Computed values

magnesium chloride hydroxide (space group P63mc)
functional: r2SCAN+rVV10
mean atomic volume: 12.6 Å^3/atom

Sc4SiSe3 (space group I4/mmm)
functional: DFT-r2SCAN
mean atomic volume: 20.4 Å^3/atom

MgTe0.889Se0.111 (space group F-43m), random solid solution
functional: r2SCAN+rVV10
mean atomic volume: 32.5 Å^3/atom

MnPt0.25Rh0.75 (space group Pm-3m), random solid solution
functional: DFT-r2SCAN
mean atomic volume: 14.2 Å^3/atom